Simulation summary

Q: What does HSE06 give for the point defect Pt_Ga in CuAu-type GaInAs₂ (alloy with ordered site occupancies, energetically preferred defect structure taken separately for each charge) (remark: the spin is unsure; not checked against measurements)?
A: The donor level (0/+) above E_v is 0.12 eV, the pressure coefficient of the energy separation from the VBM up to the (+1/0) level is -7 meV/GPa and the pressure coefficient of the (+1/0) transition level relative to the conduction band, as depth below the CBM is 111 meV/GPa.